[HSE06 ΔSCF on r2SCAN+rVV10 geometries] hydroxylated monoclinic ZrO2 (-111) facet with 4.5 μ-OH groups per nm², surface Zr atom (bonded to 7 O, and to O of the adsorbate; 1.2 Å below the adsorbate-free surface's top heavy atom) beside intact adsorbed dicobalt hexacarbonyl tert-butylacetylene, adsorbed at an areal density of 0.75/nm² (remark: its lab check passed, but had no case like this; at best metastable, as a reacted form is lower; less sure, as electrons probably drifted into a level that the hole pulls down; less sure for a transition metal in a compound): core-level Zr 3d5/2 binding-energy shift (relative to the substrate's own line) = 0.54 eV